{"compound": "free-standing HfO2 slab (parent phase: polar orthorhombic Pca21, orientation: (001), cation layers: 6)", "system": "polar axis c, 1×2 cell, with 2 × (OH⁻ added on the positive face and H⁺ added on the negative face), doped with 1 Y for Hf and 1 interstitial H per 52 Å² cell, dopants in the outermost cation layer at the polarization's positive face", "method": "one-shot HSE06 on r2SCAN+rVV10 orbitals and geometries", "remark": "not checked against measurements", "solution energy (taking up bixbyite Y2O3 and H2O and giving off monoclinic HfO2) [eV per Y]": -1.125}